First-principles data

Within PBEsol+DMFT, the Ru-Fe-Al compound Ru<sub>4</sub>FeAl<sub>3</sub> (space group P4/mmm, No. 123) is found to have a largest persistent d-electron local moment in the paramagnet of 2.303 μ_B, a maximum instantaneous local moment of a d shell of 2.621 μ_B and a ratio of the quasiparticle effective mass to the band mass of 1.636.